| Crystal | Case | Functional | Remark | Infrared intensity (per cell, field normal to the surface) [km/mol] |
|---|---|---|---|---|
| hydroxylated α-cristobalite SiO2(101) (single silanols, 4.9 OH/nm²) | band of the bend of OH bonded to Hf and Si (mixed with the Si-O stretch of OH bonded to Si; one mode per cell) at the reacting site before the step O-Hf(OMe)3* + H2S → O-Hf(OMe)2(SH)* + MeOH (earlier: Hf(OMe)4 monomer binds at O-H and loses OMe as MeOH), 1.6 nm² cell | GGA-PBEsol | not checked against measurements | 140 |